compound & symmetry & functional & magnetic moment per atom [μ_B/atom] \\
\hline
IrSbTe & P2_13 & r2SCAN+rVV10 & 0.00 \\
Sr2PdBON & P4/nmm & r2SCAN+rVV10 & 0.00 \\
LiY15In15AsO48 & P1 & hybrid DFT (HSE06) & 0.00 \\
Ca2AuSi3 & Fmmm & DFT (r2SCAN) & 0.00 \\
Pt2AuAl & P4/mbm & DFT (r2SCAN) & 0.00 \\
Na2HgGeO4 & Pmn2_1 & DFT (r2SCAN) & 0.00 \\
ScHfO3F & P2_1/c & r2SCAN+rVV10 & 0.00 \\
Cu3Ti2Ta2O12 & Pn-3 & r2SCAN+U & 0.00 \\
Y3BiO3 & C2/m & DFT (PBEsol) & 0.00 \\
Ta5NbC6 & C2/m & DFT (r2SCAN) & 0.00 \\
BAs (boron arsenide) & P6_3mc & r2SCAN+rVV10 & 0.00 \\
La4Pt2ThTe8 & I-4 & r2SCAN+rVV10 & 0.00 \\